Calculated properties

formula	symmetry	method	result
Pt on Pd on Ru(0001)	-	PBE	mean d-band energy -2.35 eV; lowest swap energy with the first subsurface layer -0.04 eV; signed deviation of OH from the scaling relation 0.41 eV; η_ORR 0.388 V
NbAu2 (10-11) surface	P6/mmm	r2SCAN meta-GGA	electron work function 4.71 eV